Q: What does spin-polarised G0W0 from r2SCAN (with PBEsol+U's spin-orbit coupling added) give for NiMnF8 (Imm2) (start: r²SCAN)?
A: The band gap by G0W0 from r2SCAN with spin-orbit coupling is 3.09 eV, the splitting of the conduction edge between the spins by G0W0 from r2SCAN with spin-orbit coupling is 0.00 eV and the margin from the conduction edge up to the lowest empty d level by G0W0 from r2SCAN with spin-orbit coupling is 0.00 eV.

Q: What does spin-polarised G0W0 from r2SCAN (with r2SCAN+U's spin-orbit coupling added) give for CoScCrO4 (#74) (start: r²SCAN)?
A: The band gap by G0W0 from r2SCAN with spin-orbit coupling is 2.70 eV, the splitting of the conduction edge between the spins by G0W0 from r2SCAN with spin-orbit coupling is 0.60 eV and the margin from the conduction edge up to the lowest empty d level by G0W0 from r2SCAN with spin-orbit coupling is 0.00 eV.